Simulation summary

Crystal & Space group & Method & States at the Fermi level [per eV per atom] \\
\hline
Y$_{2}$Pd$_{3}$AuSn$_{4}$ & P$\bar{4}$m2 & r²SCAN & 0.40 \\
PtZr6Br15 & Im-3m & r2SCAN+rVV10 & 0.49 \\
BaEuMgAs$_{2}$ & Cmc2$_{1}$ & r2SCAN+rVV10 & 0.11 \\
Er$_{2}$Fe$_{12}$P$_{7}$ & Pm & r²SCAN & 0.48 \\